First-principles data

Crystal, Space group, Method, Calculated minimum vertical gap between the valence and conduction bands [eV], Calculated E_g (with SOC) [eV]
Ga7Te10, R32, HSE06, 1.64, 1.49